DFT results

Formula, Space group, System, Functional, Remark, Result
Sc2S2Te, Immm, "(010) surface, 10.1 Å film", r2SCAN+SOC, doubtful: it includes the strain energy of another functional's geometry, surface formation energy 0.40 J m⁻²
ScAgTe2, P-421m, "(001) surface, 9.1 Å film", GGA-PBEsol, -, ionization potential (IP) 5.34 eV
As4 Hf2 Ni3 Pd1 Zr1, Cm, -, r2SCAN+rVV10, -, me* 0.62 m₀
Al3 Fe2 Ni3, Amm2, -, PET-OMat-S (machine-learned potential), -, ΘD (elastic) 461.0 K
(100)-oriented Au3 Sn4 surface, C2/m, t_film = 7.5 Å, WC, -, workfunction 4.24 eV
As1 In5 Sb4, Cm, "As_In^0 (next to 2 As and 2 Sb), 30 atoms/cell", r²SCAN, -, mean outward displacement of first-shell atoms from the defect site -0.035 Å; maximum host-atom displacement Δr_max 0.145 Å
ErAgTe2, P-421m, -, HSE06, -, maximum spin magnetic moment on a single atom 2.956 μB
MgMnAu14, P4/mmm, "neutral O interstitial, 32-atom cell", LDA, doubtful, total magnetization of the cell 8.729 μB
Se4 Sn1 Zr1, P2_1/m, "2D slab, 1 ML", r2SCAN+D3(BJ), -, formation energy from the elements -0.90 eV per atom
Al4 Ni1, I4/mmm, "V_Ni^0, 45-site supercell, μ_Al at the Al-rich limit", GGA-PBEsol, -, defect formation energy 0.08 eV
As1 Ge5 La8, I-4, -, HISS, -, density of states within about 0.4 eV of the Fermi energy 0.540 states/eV per atom
Al2 As1 In2 Sb3, P1, "Sb_As^0, 32 atoms/cell", HSE06, -, calculated widest DOS gap near the Fermi level EF 0.962 eV; calculated energy gap between occupied and unoccupied states 0.962 eV